| Compound | Space group | System | Functional | Remark | Result | expt. |
|---|---|---|---|---|---|---|
| tetragonal Cl4 Cs2 F2 Ge1 | I4/mmm, #139 | Al_Ge defect, 1/4 substitution | r²SCAN | doubtful | total spin moment per cell 0.500 μ_B; largest local magnetic moment (spin contribution) 0.059 μ_B | - |
| hexagonal Ni3 Sc2 Zn1 | P63/mmc, #194 | Ti_Sc defect, 1/12 substitution | r²SCAN | - | a 4.980 Å; unit-cell edge length c 7.791 Å; average of the 16 shortest interatomic distances from the doping site 2.885 Å; relative variation of the volume per atom -0.725 % | - |
| TaW3Mo8 | Immm | (001) surface, 9.4 Å film | WC | - | density of electronic states g(E) within roughly 0.2 eV on either side of the Fermi level 1.003 states/eV per atom | - |
| Bi1 F1 Se2 Sr1 | - | Si_Bi defect in a sheet, 1/4 substitution | LDA | doubtful | total spin moment per cell 0.115 μ_B; largest local magnetic moment (spin contribution) 0.021 μ_B | - |
| Nb13Au3 | Amm2 | neutral Au-on-Nb antisite (site 2 of 7), 32-atom cell | HSE06 | - | density of electronic states g(E) within roughly 0.4 eV on either side of the Fermi level 0.658 states/eV per atom | - |
| monoclinic As4 Ga3 In1 | Pm, #6 | - | HSE12 | - | calculated largest energy gap near the Fermi level 1.069 eV; calculated energy separation between the highest filled and lowest empty states 1.069 eV | In0.25Ga0.75As (alloy, F-43m): band gap = 1.18 eV (film, strained on GaAs, optical measurement) |
| orthorhombic Ag1 Al4 Ca2 Ga3 | C222, #21 | Ge_Ga defect (4-fold site), 1/9 substitution | rMS-RPBEl | doubtful: it includes the strain energy of another functional's geometry | substitution energy E_sub 0.1 eV | - |
| tetragonal Bi1 Se1 Y1 | P4/nmm, #129 | S_Se defect, 12.5% S doping | PBEsol | doubtful: the k-mesh, or the interpolation on it, may be too coarse | density of electronic states g(E) within roughly 0.4 eV on either side of the Fermi level 0.162 states/eV per atom | - |
| MgCrP2O7 | C2 | - | vdW-DF | - | calculated energy separation between the highest filled and lowest empty states 0.942 eV | - |
| monoclinic Ge5 Sn1 Te6 | Pm, #6 | Al_Ge defect (site 3 of 3), 1/10 substitution | HSE06 | - | calculated energy separation between the highest filled and lowest empty states 0.000 eV | - |
| orthorhombic Mo3 Se8 Ta1 | Pmm2, #25 | Cl_Se defect (site 3 of 4), 1/16 substitution | rVV10 | - | substitution energy E_sub 0.1 eV | - |
| rhombohedral La1 Sc1 Se2 | R-3m, #166 | - | r²SCAN | - | cell volume per atom 24 Å³/atom | - |
| monoclinic Ge1 Hf3 O8 | P2, #3 | - | PBEsol | - | E_f -3.1 eV per atom | - |
| (100)-oriented LuCoO3 perovskite surface | Pnma, #62 | slab thickness = 10.8 Å | r²SCAN | - | surface energy γ 1.9 J/m2 | - |
| monoclinic Pb4 Se3 Sn4 Te5 | Cm, #8 | - | SOGGA11 | doubtful: it includes the strain energy of another functional's geometry | mixing energy relative to PbSnSe2 and PbSnTe2 in the P21/m structure 65.56 meV/atom | - |
| Ag2GaAl4 | R-3m | (11-20) surface, 6.0 Å film | MS-PBEl | doubtful: it includes the strain energy of another functional's geometry | surface energy γ 0.9 J/m2 | - |